Computed values

With DD-RSH-CAM, we obtain for a lithium-on-molybdenum substitution in 2H-molybdenum ditelluride [P63/mmc, #194] a d_min(Li–Te), q = -3 of 2.74 Å and a lithium displacement from the lattice site in the -3 charge state of 0.13 Å.